Simulation summary

Ti7As2S2 (Imm2) | r2SCAN | volume-specific absorption cross-section σ_abs/V of a small sphere in H₂O (400–700 nm) 15 μm²/μm³ | volume-specific absorption cross-section σ_abs/V of a small sphere in H₂O (700–1350 nm) 4.6 μm²/μm³
PbAuNd (P63/mmc) | r2SCAN | volume-specific absorption cross-section σ_abs/V of a small sphere in H₂O (400–700 nm) 16 μm²/μm³ | volume-specific absorption cross-section σ_abs/V of a small sphere in H₂O (700–1350 nm) 5.0 μm²/μm³
La2Ag3Au4 (Fmmm) | r2SCAN | volume-specific absorption cross-section σ_abs/V of a small sphere in H₂O (400–700 nm) 23 μm²/μm³ | volume-specific absorption cross-section σ_abs/V of a small sphere in H₂O (700–1350 nm) 6.4 μm²/μm³
Be13Tb (Fm-3c) | r2SCAN | volume-specific absorption cross-section σ_abs/V of a small sphere in H₂O (400–700 nm) 15 μm²/μm³ | volume-specific absorption cross-section σ_abs/V of a small sphere in H₂O (700–1350 nm) 8.3 μm²/μm³
HfVCAs (P63mc) | r2SCAN | volume-specific absorption cross-section σ_abs/V of a small sphere in H₂O (400–700 nm) 14 μm²/μm³ | volume-specific absorption cross-section σ_abs/V of a small sphere in H₂O (700–1350 nm) 4.8 μm²/μm³
La2MnAl3 (R-3m) | r2SCAN | volume-specific absorption cross-section σ_abs/V of a small sphere in H₂O (400–700 nm) 15 μm²/μm³ | volume-specific absorption cross-section σ_abs/V of a small sphere in H₂O (700–1350 nm) 3.9 μm²/μm³
AlRhBa (Pnma) | r2SCAN | volume-specific absorption cross-section σ_abs/V of a small sphere in H₂O (400–700 nm) 22 μm²/μm³ | volume-specific absorption cross-section σ_abs/V of a small sphere in H₂O (700–1350 nm) 7.1 μm²/μm³
Ni2NbB2 (Cmc21) | r2SCAN | volume-specific absorption cross-section σ_abs/V of a small sphere in H₂O (400–700 nm) 14 μm²/μm³ | volume-specific absorption cross-section σ_abs/V of a small sphere in H₂O (700–1350 nm) 4.3 μm²/μm³